Simulation summary

amorphous 1:1:4 indium-gallium-zinc oxide, In atom (bonded to 5 O at 2.03 to 2.48 Å), no defects, quench #6 | r2SCAN meta-GGA (remark: such values missed their lab check, which had only other elements; a learned potential made the glass) | C_Q (e²qQ/h) of ¹¹⁵In -271 MHz | quadrupole asymmetry parameter η 0.09
amorphous In-Zn-O with In:Zn = 5:1, In atom (bonded to 6 O; 2.73 Å from the defect) at interstitial H (charge -1; as a hydroxyl; nearest metals In at 2.6 Å, In at 2.7 Å, In at 2.7 Å, In at 3.0 Å and In at 3.1 Å) | r2SCAN meta-GGA (remark: such values missed their lab check, which had only other elements; a learned potential made the glass; it may ionize in a larger cell; metals trap two of the electrons, and in HSE06 such forms are almost never as stable as charge +1; includes a lasting rearrangement of the glass) | C_Q (e²qQ/h) of ¹¹⁵In -153 MHz | quadrupole asymmetry parameter η 0.62
amorphous 5:1:3 indium-gallium-zinc oxide, In atom (neighbours O at 2.07, 2.09, 2.09, 2.16 and 2.24 Å; nearest metal Zn at 2.98 Å; 2.87 Å from the defect) at interstitial H (charge +1; as a hydroxyl; nearest metals Ga at 2.5 Å, In at 2.6 Å, In at 2.6 Å, In at 2.9 Å and In at 3.1 Å) | HSE06 on r2SCAN geometries (remark: such values missed their lab check, which had only other elements; a learned potential made the glass) | C_Q (e²qQ/h) of ¹¹⁵In 193 MHz | quadrupole asymmetry parameter η 0.79
amorphous In-Ga-O with In:Ga = 3:1, In atom (with a share of the trapped electrons; neighbours O at 2.10, 2.13, 2.17 and 2.20 Å; nearest metal Ga at 3.12 Å; 1.85 Å from the defect) at an O vacancy (charge 0; the missing O was bonded to 4 In; nearest metals In at 1.8 Å, In at 2.0 Å, In at 2.4 Å, In at 2.6 Å and In at 3.3 Å) | r2SCAN meta-GGA (remark: such values missed their lab check, which had only other elements; a learned potential made the glass; it may ionize in a larger cell; the sign means little, as η is near 1) | C_Q (e²qQ/h) of ¹¹⁵In 242 MHz | quadrupole asymmetry parameter η 0.92
amorphous In-Zn-O with In:Zn = 2:1, In atom (bonded to 5 O; 3.66 Å from the defect) at an O vacancy (charge +2; the missing O was bonded to 3 In; nearest metals In at 2.0 Å, In at 2.5 Å, In at 3.4 Å, In at 3.5 Å and In at 3.7 Å) | LAK on r2SCAN geometries (remark: such values missed their lab check, which had only other elements; a learned potential made the glass) | C_Q (e²qQ/h) of ¹¹⁵In -220 MHz
amorphous 1:4:1 indium-gallium-zinc oxide, In atom (bonded to 5 O; 2.67 Å from the defect) at interstitial H (charge +1; as a hydroxyl; nearest metals Zn at 2.4 Å, Ga at 2.5 Å, Ga at 2.5 Å, In at 2.7 Å and In at 2.8 Å) | HSE06 on r2SCAN geometries (remark: such values missed their lab check, which had only other elements; a learned potential made the glass) | C_Q (e²qQ/h) of ¹¹⁵In -94 MHz
In<sub>2</sub>O<sub>3</sub> with an amorphous structure, In atom (bonded to 5 O at 2.03 to 2.20 Å), no defects, quench #7 | r2SCAN meta-GGA (remark: such values missed their lab check, which had only other elements; a learned potential made the glass) | C_Q (e²qQ/h) of ¹¹⁵In 262 MHz | quadrupole asymmetry parameter η 0.54
amorphous 2:1:2 indium-gallium-zinc oxide, In atom (neighbours O at 2.11, 2.13, 2.18, 2.20 and 2.24 Å; H at 1.90 Å; nearest metal Zn at 2.84 Å; 1.9 Å from the defect) at two interstitial H from a split H2 (charge 0; as one H on metal and a hydroxyl; the metals nearest to either H are In at 1.9 Å, Zn at 2.4 Å, Zn at 2.4 Å, Zn at 2.5 Å and Zn at 2.5 Å) | LAK on r2SCAN geometries (remark: such values missed their lab check, which had only other elements; a learned potential made the glass) | C_Q (e²qQ/h) of ¹¹⁵In 156 MHz | quadrupole asymmetry parameter η 0.34